Simulation summary

Compound; Symmetry; Theory; Result
lithium silver aluminum telluride LiAgAl2Te4; #82; r2SCAN+rVV10; "single-crystal elastic constant C11 54.1 GPa; single-crystal elastic constant C12 30.5 GPa; single-crystal elastic constant C13 34.3 GPa; single-crystal elastic constant C33 51.8 GPa; single-crystal elastic constant C44 22.3 GPa; single-crystal elastic constant C66 19.8 GPa"
La5C2Cl9; #2; r2SCAN; "single-crystal elastic constant C45 0.5 GPa; single-crystal elastic constant C46 0.4 GPa; single-crystal elastic constant C56 0.2 GPa"
BaGdAgTe2Se; #63; r2SCAN+rVV10 shifted to the HSE06 gap; "calculated excess of the optical onset over the energy gap 0.36 eV; photon energy at which the direct absorption coefficient reaches 10 μm⁻¹ 2.68 eV; direct absorption coefficient at 589 nm 2.7 per μm; limiting efficiency of a 0.5-micrometre-thick solar cell based on the direct absorption spectrum 19.1 %"
MnRhGa2; P4/mmm; r2SCAN; "unscreened Drude plasma energy 4.07 eV; lowest-energy plasmon 15.97 eV; LSPR quality factor −ε′/ε″ (λ = 633 nm) 0.03; solar absorptance of an opaque sample 39 %; luminous transmittance of a 10 nm thick film 21 %; ⟨ε2^inter⟩ (800–2500 nm) 51"
neodymium nickel antimonide NdNi2Sb2; #129; r2SCAN; "unscreened Drude plasma energy 3.87 eV; lowest of the three principal unscreened plasma energies 3.41 eV; lowest-energy plasmon 15.34 eV; solar absorptance of an opaque sample 45 %; luminous transmittance of a 10 nm thick film 27 %; width of the energy range where the principal components of Re ε differ in sign 0.00 eV"
Sr6BiFe(BO3)6; #148; HSE06; "calculated direct band gap 3.30 eV; calculated Eg (with SOC) 3.22 eV"
potassium uranium zirconium sulfide K2UZrS6; #14; r2SCAN+rVV10; "mean atoms-in-molecules (AIM) charge on K 0.84 e; mean atoms-in-molecules (AIM) charge on U 2.20 e; mean atoms-in-molecules (AIM) charge on Zr 2.20 e; mean atoms-in-molecules (AIM) charge on S -1.01 e"
Tl2MnBr3Cl; #71; r2SCAN+U+rVV10; "electron density-of-states effective mass 1.4 m_0; conduction-band effective DOS at 300 K 4.3e+19 cm^-3; energy offset of the next same-spin conduction band 0.18 eV; hole effective mass mh* 3.1 m_0; density of states effective mass of holes 5.2 m_0; effective density of states for holes at T = 300 K 3e+20 cm^-3"